{"compound": "Al₃Zn₂Ni₅", "space_group": "P4/mmm", "system": "Fe_Ni (next to 8 Zn), 20% Fe", "method": "r2SCAN meta-GGA", "DOS near EF (about ±0.4 eV) [states/eV per atom]": 0.464, "degree of spin polarisation around EF [%]": -9.73, "total spin magnetic moment of the cell [Bohr magnetons]": 2.655, "largest on-site spin moment [Bohr magnetons]": 3.042}